At the LAK on r²SCAN geometries level, a Ga atom (bonded to 4 O; 2.33 Å from the defect) at an O vacancy (charge +2; the missing O was bonded to 1 Ga and 2 Zn; nearest metals Zn at 2.3 Å, Ga at 2.3 Å, Ga at 3.0 Å, Zn at 3.2 Å and Ga at 3.8 Å) in low-density a-InGaZnO4 model with ρ = 5.53 g·cm⁻³ (remark: such values missed their lab check; a learned potential made the glass; includes a lasting rearrangement of the glass) shows a quadrupole coupling C_Q of ⁷¹Ga of 29.6 MHz.
According to DFT (r2SCAN), a Ga atom (bonded to 4 O at 1.81 to 1.90 Å) in amorphous In-Ga-Zn oxide (In:Ga:Zn = 1:2:1) (defect-free, quenched sample 3) (remark: such values missed their lab check; a learned potential made the glass) has a quadrupole coupling C_Q of ⁷¹Ga of -25.9 MHz and a field-gradient asymmetry η of 0.24.
At the LAK on r²SCAN geometries level, a Ga atom (bonded to 5 O; to 6 O without the defect; 2.22 Å from the defect) at an O vacancy holding one H (charge +1; as H on metal; the missing O was bonded to 4 Ga; nearest metals Ga at 1.8 Å, Ga at 2.1 Å, Ga at 2.2 Å, Ga at 2.3 Å and Ga at 3.4 Å) in amorphous Ga2O3 (remark: such values missed their lab check; a learned potential made the glass) shows a quadrupole coupling C_Q of ⁷¹Ga of -17.8 MHz.
At the LAK on r²SCAN geometries level, a Ga atom (bonded to 4 O at 1.82 to 1.86 Å) in non-crystalline In–Ga–Zn oxide with [In]:[Ga]:[Zn] = 1:3:2 (quenched structure 3, no defects) (remark: such values missed their lab check; a learned potential made the glass) shows a quadrupole coupling C_Q of ⁷¹Ga of -13.7 MHz.
At the DFT (r2SCAN) level, a Ga atom (neighbours O at 1.85, 1.86, 1.91 and 1.92 Å; nearest metal Ga at 3.18 Å; 2.85 Å from the defect) at an O vacancy (charge +2; the missing O was bonded to 2 Ga and 1 Zn; nearest metals Ga at 2.0 Å, Zn at 2.4 Å, Ga at 2.9 Å, Ga at 3.0 Å and Ga at 3.1 Å) in amorphous Ga-Zn oxide (Ga:Zn = 5:1) (remark: such values missed their lab check; a learned potential made the glass; includes a lasting rearrangement of the glass) shows a quadrupole coupling C_Q of ⁷¹Ga of 27.9 MHz and a field-gradient asymmetry η of 0.16.
According to DFT (r2SCAN), a Ga atom (bonded to 4 O; 3.79 Å from the defect) at interstitial H (charge +1; as a hydroxyl; nearest metals Ga at 2.4 Å, Ga at 2.4 Å, In at 2.9 Å, In at 3.1 Å and Ga at 3.1 Å) in non-crystalline In–Ga–Zn oxide with [In]:[Ga]:[Zn] = 2:2:1 (remark: such values missed their lab check; a learned potential made the glass) has a quadrupole coupling C_Q of ⁷¹Ga of 11.8 MHz and a field-gradient asymmetry η of 0.81.
At the HSE06 on r²SCAN geometries level, a Ga atom (bonded to 4 O at 1.82 to 1.88 Å) (the lower in coupling of 2 such) in amorphous In-Ga-Zn oxide (In:Ga:Zn = 3:1:2) (defect-free, quenched sample 2) (remark: such values missed their lab check; a learned potential made the glass) shows a quadrupole coupling C_Q of ⁷¹Ga of 11.5 MHz.
According to DFT (r2SCAN), a Ga atom (bonded to 4 O; 2.57 Å from the defect) at an O vacancy (charge +2; the missing O was bonded to 2 In and 2 Ga; nearest metals In at 2.2 Å, In at 2.5 Å, Ga at 2.5 Å, Ga at 2.6 Å and In at 3.0 Å) in non-crystalline In–Ga–Zn oxide with [In]:[Ga]:[Zn] = 2:1:1 (remark: such values missed their lab check; a learned potential made the glass; includes a lasting rearrangement of the glass) has a quadrupole coupling C_Q of ⁷¹Ga of 22.9 MHz and a field-gradient asymmetry η of 0.83.
At the LAK on r²SCAN geometries level, a Ga atom (bonded to 5 O; 3.74 Å from the defect) at interstitial H (charge -1; as H on metal; nearest metals In at 1.9 Å, In at 1.9 Å, Ga at 2.7 Å, Zn at 3.0 Å and Zn at 3.0 Å) in amorphous In-Ga-Zn oxide (In:Ga:Zn = 3:1:1) (remark: such values missed their lab check; a learned potential made the glass; usually not the lowest form at this charge; includes a lasting rearrangement of the glass) shows a quadrupole coupling C_Q of ⁷¹Ga of 15.5 MHz.